Ta2V2C3 in C2/m, (001) surface, ending in V over C | r²SCAN | workfunction: 3.77 eV
NiPt3 (112) in I4/mmm, outermost layer NiPt3, subsurface NiPt3 | r²SCAN | workfunction: 5.40 eV
Y5Tl3 in P63/mcm, (10-10) surface, ending in YTl over Y | r²SCAN | workfunction: 3.54 eV
Eu5Sn3H (102) in I4/mcm, outermost layer Eu, subsurface Sn | r²SCAN | workfunction: 2.95 eV